cubic FeSi (Pm3̄m), under biaxial strain of +1% in the (110) plane by DFT (PBEsol) (remark: doubtful) → average Fermi velocity 1.627 10⁵ m/s
α-Ta₂C (P3̄m1), under biaxial strain of +1.6% in the (112̄0) plane by DFT (PBEsol) (remark: doubtful) → average Fermi velocity 3.863 10⁵ m/s
hexagonal GeCu (P6₃/mmc) by vdW-DF3-opt2 (remark: doubtful) → average Fermi velocity 10.17 10⁵ m/s
tetragonal ZnZr (P4/mmm) by r2SCAN meta-GGA (remark: doubtful) → average Fermi velocity 3.110 10⁵ m/s, ħω_p (directional average) 1.896 eV, ħω_p,ab 1.913 eV, c-axis Drude plasma frequency 1.861 eV, directionally averaged resistivity–mean free path product 58.93 10⁻¹⁶ Ω m², ρ_0λ within the basal plane 58.20 10⁻¹⁶ Ω m²
tetragonal SnCuMg₂ (P4/mmm), in the Mg₂AuSn lattice by r2SCAN+SOC (remark: doubtful) → average Fermi velocity 10.34 10⁵ m/s
cubic IrRuZrSc (F4̄3m) by r2SCAN+rVV10 (remark: doubtful) → average Fermi velocity 3.734 10⁵ m/s
tetragonal Sn₂InAu (P4mm) by r2SCAN+D3(BJ)-ATM (remark: doubtful) → average Fermi velocity 9.195 10⁵ m/s
monoclinic Si₂GeGa (Cm) by DFT (PBEsol) (remark: doubtful) → average Fermi velocity 8.522 10⁵ m/s
AgInSe2 (P3m1) by DFT-LDA (remark: doubtful) → average Fermi velocity 2.371 10⁵ m/s
tetragonal GaInZn₂ (P4/mmm) by SG4 (remark: doubtful) → average Fermi velocity 11.20 10⁵ m/s
tetragonal InRuZr₂ (P4/mmm) by DFT (PBEsol) (remark: doubtful) → average Fermi velocity 2.676 10⁵ m/s
tetragonal CuAu₂Ta (P4mm) by WC (remark: doubtful) → average Fermi velocity 4.735 10⁵ m/s
In3Sn (Pm-3m) by r2SCAN meta-GGA → average Fermi velocity 10.10 10⁵ m/s
tetragonal GaInZrY (P4mm) by AM05+SOC (remark: doubtful) → average Fermi velocity 2.803 10⁵ m/s
rhombohedral MgPdSrBa (R3m) by r2SCAN+SOC (remark: doubtful) → average Fermi velocity 3.148 10⁵ m/s
tetragonal GaCu₂Si (P4/mmm) by DFT-LDA (remark: doubtful) → average Fermi velocity 9.218 10⁵ m/s